- hexagonal ordered Hf₀.₅Zr₀.₅ (#187), (0001) in-plane biaxial strain of +2%: PET-MAD-S 1.6 (machine-learned potential) V/N 23.8 Å^3/atom